{"formula": "Tl2Bi3O4Br3", "sg": "P4/mmm, No. 123", "xc": "r²SCAN+rVV10", "total magnetic moment per atom [μB/atom]": 0.00}
{"formula": "AlSi", "sg": "F-43m", "xc": "DFT (r2SCAN)", "total magnetic moment per atom [μB/atom]": 0.00}
{"formula": "Hg2MoSe2", "sg": "P3m1", "xc": "HSEsol", "total magnetic moment per atom [μB/atom]": 0.00}
{"formula": "RbCu2H3", "sg": "Cmcm, No. 63", "xc": "DFT (r2SCAN)", "total magnetic moment per atom [μB/atom]": 0.00}
{"formula": "HoMg", "sg": "Pm-3m", "xc": "DFT (PBE)", "remark": "4f moments left out", "total magnetic moment per atom [μB/atom]": 0.00}
{"formula": "Mg3FeO4", "sg": "C2/m", "xc": "r²SCAN+U", "total magnetic moment per atom [μB/atom]": 0.00}
{"formula": "Sr2TaO3(BO3)", "sg": "P21, No. 4", "xc": "DFT (r2SCAN)", "total magnetic moment per atom [μB/atom]": 0.00}
{"formula": "Cs2TcF6", "sg": "P-3m1", "xc": "DFT (r2SCAN)", "total magnetic moment per atom [μB/atom]": 0.00}
{"formula": "MgBe4TeSe4", "sg": "I-4", "xc": "HSEsol", "total magnetic moment per atom [μB/atom]": 0.00}
{"formula": "PrCd2", "sg": "Fd-3m, No. 227", "xc": "DFT (PBE)", "remark": "4f moments left out", "total magnetic moment per atom [μB/atom]": 0.00}
{"formula": "AgTe2I", "sg": "P21/c, No. 14", "xc": "r²SCAN+rVV10", "total magnetic moment per atom [μB/atom]": 0.00}
{"formula": "rock salt lutetium monotelluride", "sg": "Fm-3m, No. 225", "xc": "r²SCAN+rVV10", "total magnetic moment per atom [μB/atom]": 0.00}